ZrTiN2 [C2/m], -4.5% uniaxial strain along [100] / PET-OMat-S (machine-learned potential) / E(ε) − E(0) 22.22 meV/atom / σ_uniaxial (tensile > 0) -14.51 GPa
SnIBr2 [C2/m], -1% biaxial strain in the (001) plane / r2SCAN+D3(BJ) / E(ε) − E(0) 0.600 meV/atom / mean in-plane stress σ∥ (positive = tensile) -0.195 GPa
La4Pt2Pd2As3P [C2], +1% biaxial strain in the (001) plane / MACE-MPA-0 (machine-learned potential) / E(ε) − E(0) 2.827 meV/atom / mean in-plane stress σ∥ (positive = tensile) 1.972 GPa
Zn2Si2PSb2As [C2], +3% biaxial strain in the (001) plane / r2SCAN / E(ε) − E(0) 16.53 meV/atom / mean in-plane stress σ∥ (positive = tensile) 3.631 GPa
LaPt4CuGa2 [C2/m], +1.5% biaxial strain in the (001) plane, other dimensions held / SevenNet-l3i5 (machine-learned potential) / E(ε) − E(0) 7.452 meV/atom / mean in-plane stress σ∥ (positive = tensile) 4.286 GPa
TiSi3O8 [P2/m], +0.5% biaxial strain in the (001) plane / rigid-ion Morse (force field) / E(ε) − E(0) 0.746 meV/atom / mean in-plane stress σ∥ (positive = tensile) 2.673 GPa
Pb4CdTe5 [I4/mmm], -1% biaxial strain in the (001) plane / GFN1-xTB (tight binding) / E(ε) − E(0) 4.969 meV/atom / mean in-plane stress σ∥ (positive = tensile) -2.751 GPa
Ti3C2Si [P63/mmc], +2.25% shear strain between [11-20] and [0001] / CHGNet 0.3.0 (machine-learned potential) / E(ε) − E(0) 1.393 meV/atom / stress in shear 1.580 GPa